Crystal  Symmetry  Functional  Mean atomic volume [Å³ per atom]
Heusler Co2MnGa  Fm-3m  PET-OMat-S (machine-learned potential)  11.5
Ni3Ga2In  P4/mmm  r²SCAN+rVV10  12.9